Simulation summary

## N substituting for O near the a-HfO₂/a-In₂O₃ interface, 0.6 Å into the amorphous In2O3 from interface 1
DFT-r2SCAN results
remark: one site in one model; one charge is only metastable; the glass itself may hold the carrier; includes a wider rearrangement of the stack; a lower state of another sort isn't counted; the same calculation in HSE06 missed its lab check
(+5/+4) charge transition level above the VBM of amorphous In₂O₃: 1.35 eV
(+5/+2) charge transition level above the VBM of amorphous In₂O₃: 1.30 eV